According to r2SCAN+rVV10 with PBEsol's Born charges and ε∞, BaSnO3 perovskite (+2% biaxially strained (001) film, P4/mmm structure, pseudo-cubic axes a ≤ b, single-domain fixed-strain response at 0 K) (remark: not checked against measurements) has a permittivity between fields of ±1 MV/cm (normal to the film) of 17.4, a polarization induced by 1 MV/cm (normal to the film) of 1.45 μC/cm² and an energy density stored at 1 MV/cm (normal to the film) of 0.73 J/cm³.
According to PBE0-D3(BJ)/SMD//B3LYP-D4 with no outer waters, the complexation reaction [Fe(C2O4)(H2O)4]⁺ + C2O4²⁻ → [Fe(C2O4)2(H2O)2]⁻ + 2 H2O in water (ligand, in any protonation state: oxalate) (remark: the same calculation in ωB97M-V/SMD missed its lab check; the method's mean absolute error on like measurements is 8.8 log units) has a log10 of the binding constant at 25 °C of 20.4.
According to PBEsol + Boltzmann transport with a constant mean free path, hexagonal GeSb3Zr5 (No. 193) (r²SCAN geometry) (remark: not checked against measurements) has a transverse orbital magnetoresistance Δρ/ρ (averaged over three axes, with field times mean free path at 100 T nm) of 4.8 %, a transverse orbital magnetoresistance Δρ/ρ (averaged over three axes, with field times mean free path at 1000 T nm) of 89 %, a longitudinal orbital magnetoresistance Δρ/ρ (averaged over three axes, with field times mean free path at 100 T nm) of 2.7 % and a longitudinal orbital magnetoresistance Δρ/ρ (averaged over three axes, with field times mean free path at 1000 T nm) of 36 %.
According to rev-vdW-DF2, the reaction Ru(acac)2(CO)* → Ru(acac)(CO)* + acac* on Ru(10-11) (acac: acetylacetonate) (remark: the barrier may be too low, as DFT didn't follow the whole path) has a Ru-O distance in the transition state (breaking bond) of 2.97 Å, a magnitude of the transition state's imaginary frequency (rigid slab) of 50 cm-1, a net Bader charge on the adsorbate in the transition state of -1.37 e and a zero-point correction to the forward barrier of -0.01 eV.
According to transition-state theory on optB88-vdW//r2SCAN+rVV10, the reaction O-H* + HfCp(OMe)3 → O-Hf(OMe)3* + CpH (HfCp(OMe)3 = (cyclopentadienyl)trimethoxohafnium) at a full inhibitor layer of bis(dimethylamino)dimethylsilane (bound by SiMe2(NMe2)2 + H* → SiC4H12N* + C2H7N; 1.7 per nm²) on a-HfO2 slab with 6.7 surface OH per nm² (1.19 nm² surface unit cell, gas-phase pressure of 10 Pa) (remark: not checked against measurements; one patch of a glass that a learned potential made; with estimated vibrations) has a log10 of the rate constant of the reaction from the adsorbed state in s⁻¹ (250 °C) of -3.2.
According to r2SCAN-D4//ωB97X-D3(BJ), the gas-phase dissociation SiCl2(SMe) → SiCl(SMe) + Cl (remark: not checked against measurements) has a bond dissociation energy at 0 K of 3.09 eV.
At the r2SCAN+rVV10 level, one Xe atom on free-standing monolayer h-BN with a triangular nine-atom hole (six B and three N) whose 9 rim atoms each carry one H (at the TS for diffusion through the layer) shows a deformation energy of the sheet of 0.20 eV and a net spin moment of 0.00 μB.
According to a mean-field microkinetic model on rev-vdW-DF2 (worse than guessing on published processes), thermal ALD CoSi (substrate: CoSi(100), termination: Co/Si, pulse order: Co(iPr-dad)2, Si2Cl6, H2) (doses: 10 Pa for 2 s then 100 Pa for 10 s then 100 Pa for 10 s, with 5 s purges, iPr-dad: 1,4-diisopropyl-1,4-diazabutadiene) (remark: this model missed its lab check; growth from the precursor alone may be false; the model has no sink for the precursor's carbon, so any that stays limits growth; some by-products' volatility is assumed; rests on which adsorbates are assumed to crowd each other; the precursor may go on decomposing, so the real window may end far lower; the film may be impure) has a lowest temperature of the ALD window (scanned from 50 to 400 °C) of 225 °C.
At the harmonic transition-state theory on RPBE//rev-vdW-DF2 level, the reaction CH2CHO* → CH2CH* + O* on Mo(110) shows a log10 of the forward rate constant in s⁻¹ (200 °C) of 7.1, a log10 of the forward rate constant in s⁻¹ (300 °C) of 8.2, a log10 of the forward rate constant in s⁻¹ (400 °C) of 9.0 and a log10 of the backward rate constant in s⁻¹ (300 °C, per site at unit coverages) of -6.4.
According to rev-vdW-DF2, the band of the symmetric C-H stretch of CH3 bonded to Si (9 modes per cell) on Si(111) with a full monolayer of CH3 groups in on-top sites (1.2 nm² per periodic cell) has a harmonic wavenumber (intensity-weighted mean) of 2946 cm-1.
At the DD-PBE0 on r2SCAN geometries level, an isolated Al atom dissolved in borosilicate glass (B/Si = 4/15) (net charge +3, Fermi energy at midgap, cell average over ground-state sites) (remark: not checked against measurements; the glass is a bond-switching model) shows a solution energy (against a free Al atom) of -0.60 eV.
At the ωB97M-V//ωB97X-D3(BJ) level, the gas-phase dissociative electron attachment e⁻ + Ti(OMe)2 → Ti(OMe)⁻ + OCH3 (remark: not checked against measurements) shows a thermochemical threshold energy at 0 K of 4.10 eV.